Calculated properties

compound, space group, theory, calculated band gap Eg [eV]
LuBiO2I2, P4mm, DD-r2SCANH with spin-orbit coupling, 2.70